DFT results

Q: What does r2SCAN meta-GGA give for Y12ZrPd12Sn11 in Amm2?
A: The cell volume per atom is 21.9 Å^3/atom.

Q: What does r²SCAN+rVV10 give for NaCaSb in Pnma?
A: The cell volume per atom is 28.7 Å^3/atom.

Task: estimate the r2SCAN meta-GGA result for CsTaN2 in I-42d.
Answer: cell volume per atom 21.3 Å^3/atom

Task: estimate the r2SCAN meta-GGA result for Th10Pt8Sn5 in Fmm2.
Answer: cell volume per atom 25.1 Å^3/atom

Q: What does r2SCAN meta-GGA give for FeSi-type ruthenium monosilicide?
A: The cell volume per atom is 13.0 Å^3/atom.

Task: estimate the r2SCAN meta-GGA result for CaYNiGa3 in Pmmn.
Answer: cell volume per atom 20.4 Å^3/atom

Q: What does r2SCAN meta-GGA give for Ti4Au2AlN2 in P63/mmc?
A: The cell volume per atom is 13.7 Å^3/atom.

Task: estimate the r2SCAN meta-GGA result for LiY7GeSi7 in Pmmn (NSP calculation).
Answer: cell volume per atom 21.5 Å^3/atom